Calculated properties

Compound, Space group, Functional, Largest local d moment surviving at long times in the paramagnet [Bohr magnetons], Maximum short-time (τ = 0) d-shell moment [Bohr magnetons]
Zn4MnSe4Te, I-4, PBEsol+DMFT, 4.792, 4.814